compound; symmetry; system; method; remark; result; measured
matlockite-type BaFBr; P4/nmm, No. 129; -; PBE+SOC; -; electron effective mass 0.55 m_e; -
Nb2S3Te; P3m1, No. 156; -; GGA-PBEsol; doubtful; density of states within about 0.4 eV of the Fermi level 0.748 states/eV per atom; -
PbCdSeTe; R3m; -; r2SCAN meta-GGA; -; calculated band gap 0.36 eV; -
HfZrAlAsTe2; P-4m2, No. 115; 2:2 superlattice; GGA-PBE; -; "density 7.935 g/cm³; mean distance to the nearest neighbour 2.861 Å; lattice constant a 3.855 Å; lattice constant c 17.66 Å; mean distance from Zr to its 8 nearest neighbours 2.937 Å; mean distance from Hf to its 8 nearest neighbours 2.922 Å"; -
BiSbS3; -; free-standing 2D crystal, parallel-stacked bilayer, S on top of Bi; DFT-LDA; doubtful; ionization potential 5.98 eV; -
bismuth telluride; -; free-standing 2D crystal, bilayer, one layer rotated by 180°, Te directly above Bi; HSE06@PBE; -; calculated smallest direct gap 0.969 eV; -
tin disulfide; -; free-standing 2D crystal, 2L, parallel orientation, S eclipsing S; DFT-LDA; -; ionization potential 6.89 eV; -
HfSeTe; -; free-standing 2D crystal, parallel-stacked bilayer, Te on top of Se; PBE+rVV10L; doubtful; work function 4.85 eV; -
InGaS2; -; free-standing 2D crystal, 180°-twisted bilayer with S in the hollow position; MACE-MPA-0+D3(BJ) (machine-learned potential); -; binding energy of the two layers 0.339 J/m²; -
RbKCl2; P4/mmm; 1 + 1 superlattice; RPBE; -; "shear modulus (Hill average) 6.48 GPa; Young's modulus (Hill average) 16.96 GPa; Poisson's ratio (Hill average) 0.309; longitudinal speed of sound in a polycrystal 3.078 km/s; transverse speed of sound in a polycrystal 1.619 km/s; elastic Debye temperature 168.3 K"; K0.5Rb0.5Cl (alloy, rock salt, Fm-3m): shear modulus 8.34 GPa (300 K, Hill average from single-crystal constants, resonance), Poisson's ratio 0.288 (300 K, Hill average from single-crystal constants, resonance), longitudinal speed of sound 3.393 km/s (300 K, Hill average from single-crystal constants, resonance), transverse speed of sound 1.851 km/s (300 K, Hill average from single-crystal constants, resonance), Debye temperature 191 K (300 K, from elastic constants, Hill average from single-crystal constants, resonance)
WTeO6; R-3; 1 + 1 superlattice; r2SCAN meta-GGA; -; electron effective mass 0.60 m_e; -
ZnGeAsP; I212121; 1 + 1 superlattice; GGA-PBEsol; -; volume 21.0 Å³/atom; -